Calculated properties

With HISS, we obtain for F on O's site in amorphous In-Ga oxide (In:Ga = 2:1) (at an O site originally bonded to Ga at 1.83 Å, In at 2.03 Å, In at 2.11 Å) (remark: a learned potential made the glass; not checked against measurements; one site in one model) a Fermi level, counted upwards from the conduction band minimum, at which the ion takes two electrons and parts into a neutral O vacancy and a distant ion (charge +1) of 0.51 eV.
With HISS, we obtain for F_O in amorphous In-Ga-Zn-O (In:Ga:Zn = 2:1:2) (nearest neighbors of the original O atom: Ga (1.94 Å), Zn (1.98 Å), Zn (1.99 Å), In (2.22 Å)) (remark: a learned potential made the glass; not checked against measurements; one site in one model) a Fermi level, counted upwards from the conduction band minimum, at which the ion takes two electrons and parts into a neutral O vacancy and a distant ion (charge +1) of 0.78 eV.
Calculations on F_O in amorphous In-Ga-Zn-O (In:Ga:Zn = 1:4:1) (O site, d(Ga–O) = 1.83, 1.92, 2.15 Å in the defect-free cell) with DFT-r2SCAN (remark: a learned potential made the glass; not checked against measurements; one site in one model) yield a Fermi level, counted upwards from the conduction band minimum, at which the ion takes two electrons and parts into a neutral O vacancy and a distant ion (charge +1) of 0.52 eV.
Calculations on F_O in amorphous In-Ga-Zn-O (In:Ga:Zn = 1:3:2) (at an O site with original bond lengths of 1.82 and 1.88 Å (Ga–O) and 1.94 Å (Zn–O)) with HISS (remark: a learned potential made the glass; not checked against measurements; one site in one model) yield a Fermi level, counted upwards from the conduction band minimum, at which the ion takes two electrons and parts into a neutral O vacancy and a distant ion (charge +1) of -0.17 eV.